Calculated properties

amorphous In-Zn oxide (In:Zn = 1:5), O atom (bonded to 1 In and 3 Zn; 3.19 Å from the defect) at interstitial H (charge +1; as a hydroxyl; nearest metals Zn at 2.3 Å, Zn at 2.4 Å, Zn at 2.6 Å, Zn at 2.7 Å and Zn at 2.8 Å) | LAK on r²SCAN geometries (remark: such values missed their lab check; a learned potential made the glass; includes a lasting rearrangement of the glass) | NQCC C_Q for ¹⁷O: -0.78 MHz
CuBe [Pm-3m], in shear on (112) along [-1-11], other stresses relaxed | RPBE (remark: the structure may change to another form before the highest stress) | τ_true at shear strain γ = 22.8%: 3.85 GPa | τ_true at shear strain γ = 24.5%: 3.91 GPa | τ_true at shear strain γ = 28%: 4.20 GPa | τ_true at shear strain γ = 31.5%: 4.09 GPa | τ_true at shear strain γ = 35%: 3.83 GPa
O adsorbed on clean cubic TaN(100), coverage 20.8 nm⁻², removal of one surface atom as NO(g), 0.77 nm^2 surface supercell | RPBE//r²SCAN+rVV10 (remark: not checked against measurements; a rebuilt layer, which a real surface needn't reach; an upper bound; r2SCAN+rVV10's magnetism here may be an artefact; the slab may be too thin; the starting surface has a lower form) | lowest removal energy found among the sites, with any ligands supplied by the surface: 7.43 eV
gaseous ZnCl2(OMe2), name: dichloro(dimethyl ether)zinc | binary-encounter-Bethe (BEB) theory on G0W0 levels//ωB97X-D3(BJ) (remark: not checked against measurements) | Maxwellian electron-impact ionization rate coefficient at T_e = 2 eV: 3.1e-16 m³/s | Maxwellian electron-impact ionization rate coefficient at T_e = 3 eV: 2.9e-15 m³/s | Maxwellian electron-impact ionization rate coefficient at T_e = 5 eV: 2e-14 m³/s | Maxwellian electron-impact ionization rate coefficient at T_e = 10 eV: 1.1e-13 m³/s
HZO (HfZrO4) [Pc], yttrium atom occupying a hafnium lattice site next to a tungsten atom occupying a hafnium lattice site, ordered phase of the alloy, minimum-energy defect configuration at each q | HSE06 (remark: not checked against measurements) | (+/0) level relative to the valence band maximum: 3.27 eV | dε(+1/0)/dP, referenced to the VBM: -1 meV/GPa | pressure coefficient of the (+1/0) transition level relative to the conduction band, as depth below the CBM: 12 meV/GPa
interstitial oxygen near the 4H-SiC(1-100)/SiO2 interface, 4.7 Å into amorphous SiO2 from interface 2, bonded to 1 O + 1 Si at charge 0 and to 2 Si at charge -2 | HSE06 (remark: one site in one model; this method missed its lab check) | defect effective U parameter centered on charge state -1: 0.03 eV
α-alumina [R-3c], copper interstitial defect, net magnetization 1 μB (q = +2), 0 μB (q = +1) | HISS (remark: such values missed their lab check) | FWHM at 0 K of the luminescence from electron capture by a centre of charge +2: 0.85 eV | emission linewidth at 0 K for hole capture by the +1 charge state: 0.79 eV
alpha-aluminum fluoride, bismuth atom occupying an aluminum lattice site | HSE06 | q_min (lowest stable charge state): -2 e
wurtzite beryllium oxide [P6_3mc], fluorine interstitial defect, minimum-energy geometry along the jump path | r2SCAN (remark: a rival form or path lies close; not checked against measurements) | Ω_rel for q = +1 with E_F at the valence-band maximum: 12.7 Å^3 | defect relaxation volume in charge state +1 at E_F = E_CBM: 20.6 Å^3
4H-silicon carbide, hydrogen atom occupying a carbon lattice site, 4H, H_C(k), q = -1, H relaxed off-site | PBEsol (remark: from a small supercell, whose images affect the defect strongly) | interatomic distance between H and the closest of the silicon atoms neighboring it or its unrelaxed position: 1.58 Å | H–Si distance for the 2nd nearest Si atom among the neighbors of H and of its initial site: 1.64 Å | interatomic distance from H to its 3rd nearest Si among the neighbours of H and of its original site: 2.37 Å | interatomic distance between H and the closest of the carbon atoms neighboring it or its unrelaxed position: 2.46 Å | d(H–Si) for the 4th closest Si atom among the neighbours of H and of its initial site: 2.51 Å
CpIr(COD)* -> CpIr(cyclo[CCH2CH2CHCHCH2CH2CH])* + H* on iridium(211), cod: 1,5-cyclooctadiene | RPBE//rev-vdW-DF2 (remark: this method puts whole depositions too far uphill; an adsorbate's ring lies on the surface, and has nearly left its metal) | surface reaction energy ΔE, each adsorbate in its own cell: -1.04 eV
amorphous In-Ga-Zn oxide (In:Ga:Zn = 2:3:1), O atom (bonded to 3 In; 3.97 Å from the defect) at an O vacancy with one H 2.9 Å away (charge -1; as H on metal; the missing O was bonded to 1 In and 2 Ga; the metals nearest to the vacant site are Ga at 1.4 Å, Ga at 1.6 Å, In at 2.2 Å, Ga at 2.8 Å and Ga at 3.5 Å) | r2SCAN (remark: such values missed their lab check; a learned potential made the glass; metals trap two of the electrons, and in HSE06 such forms are almost never as stable as charge +1) | NQCC C_Q for ¹⁷O: 5.36 MHz | electric field gradient asymmetry parameter: 0.79
cubic strontium titanate [Pm-3m], molybdenum atom occupying a strontium lattice site | r²SCAN with HSE06 band edges (remark: less sure for a partly filled d or f shell; the host's gap is unsure) | (2+/+) level relative to the valence band maximum: 2.85 eV | (2+/+) level's depth below the conduction band minimum: 0.48 eV
monoclinic ZrO2 [P21/c], Cl on O's site next to Y on Zr's site, charge -1, spin 1/2, on the O site with 3 Zr at a mean 2.09 Å, about C1 symmetry, nucleus: Zr with 7 O at 2.00 to 2.34 Å, 3.29 Å from the atom with the most spin | r²SCAN on HSE06 geometries (remark: not checked against measurements) | quadrupole interaction constant eQV_zz/h for zirconium-91: 24.3 MHz
AlAs (F-43m) with Ge on 6.25% of the Al sites (1.4×10²¹ cm⁻³), periodic array of neutral dopants, at the undoped r2SCAN lattice, no spin-orbit coupling | LAK on r²SCAN geometries (remark: not checked against measurements) | host-core-aligned shift of the valence band maximum (VBM) with doping: -0.030 eV | Bloch character retained by the valence band edge: 99 % | Ge contribution to the valence band maximum: 1.6 % | valence band edge spin splitting (minority minus majority): 0.028 eV | ΔE_CBM (doped minus undoped, host cores aligned): -0.051 eV | spectral weight P_Km(k) of the conduction band edge state: 99 %
reaction Ru(EtCp)(dmpd)* → Ru(EtCp)* + dmpd* on Ru(10-15) precovered with 1.2 dmpd per nm², 1.69 nm² cell, dmpd: 2,4-dimethylpentadienyl | optB88-vdW//rev-vdW-DF2 (remark: the same calculation in rev-vdW-DF2 missed its lab check on clean surfaces' barriers) | reaction barrier measured from the adsorbed reactant: 0.13 eV | E_TS − E(gas-phase reactant): -2.00 eV
In-Ga-Zn oxide (amorphous, 10:1:1 metal atomic ratio), O atom (bonded to 2 In and 1 Zn; 2.88 Å from the defect) at an O vacancy holding one H (charge +1; as H on metal; the missing O was bonded to 3 In and 1 Zn; nearest metals In at 2.2 Å, In at 2.3 Å, Zn at 2.7 Å, In at 2.7 Å and Zn at 3.6 Å) | LAK on r²SCAN geometries (remark: such values missed their lab check; a learned potential made the glass) | NQCC C_Q for ¹⁷O: -5.44 MHz
Sc/Si-terminated ScSi(010) (axes c < a < b) with adsorbed cyclo[C(CH3)(SiCl3)CHCHCHCH] | RPBE//rev-vdW-DF2 (remark: the same calculation in rev-vdW-DF2 missed its lab check; some starts fell apart, so it may be short-lived) | E_ad (negative = bound): 0.17 eV | formation energy relative to CH4(g), SiH4(g), HCl(g) and H2(g): 5.54 eV
CH on Se's site in free-standing monolayer PdSe2 (pentagonal) | rev-vdW-DF2 | ground-state charge for electron chemical potential at midgap: -1 e
amorphous In-Zn oxide (In:Zn = 1:3), Zn atom (bonded to 4 O; 2.54 Å from the defect) at interstitial H (charge +1; as a hydroxyl; nearest metals Zn at 2.3 Å, Zn at 2.5 Å, In at 2.6 Å, In at 2.9 Å and Zn at 2.9 Å) | LAK on r²SCAN geometries (remark: such values missed their lab check; a learned potential made the glass; includes a lasting rearrangement of the glass) | ⁶⁷Zn C_Q: -19.2 MHz
hydrogen-passivated Si(100)-2×1 surface with one H bonded to each dimer Si atom, reaction Si-H* + Al(acac)3 → Si-Al(acac)2* + Hacac (ligand exchange on a hydrogen-ended surface), slab area 1.18 nm² per cell | HSE06-D3(BJ)//r²SCAN+rVV10 (remark: not checked against measurements; crowded by its periodic images; includes a rearrangement after desorption) | overall barrier E_b (biggest climb from any state to a downstream state, up to and including desorption): 2.18 eV
gas-phase abstraction reaction of Cl atoms with Ta(CH3O)5 to give Ta(CH3O)4(HCHO) and HCl | ωB97X-D3(BJ) | reaction entropy change ΔS at 298 K and a pressure of 1 bar: 29.2 J/(mol K) | reaction zero-point energy change ΔE_ZPE: -20.3 kJ mol⁻¹
sixfold-coordinated site on ScF3(100), reaction Sc* + F* + H(Me2amd)(g) → Sc(Me2amd)* + HF(g) (Me2amd = N,N'-dimethylacetamidinate) at a top Sc atom (originally bonded to 6 F), 1.62 nm^2 surface supercell | ωB97M-V//r²SCAN+rVV10 (remark: not checked against measurements) | reaction energy of the ligand's uptake: -0.25 eV
α-cristobalite SiO2(101) surface with 4.9 single silanol groups per nm², band of the umbrella of CH3 bonded to C (one mode per cell) at the reacting site after the step O-MoCl4* + BEt3 → O-MoEtCl3* + BEt2Cl (earlier: MoCl5 binds at O-H and loses Cl as HCl), supercell cross-section 1.6 nm² | rev-vdW-DF2 (remark: such values missed their lab check in r2SCAN+rVV10; the product may have lower forms) | band position (harmonic approximation): 1336 cm⁻¹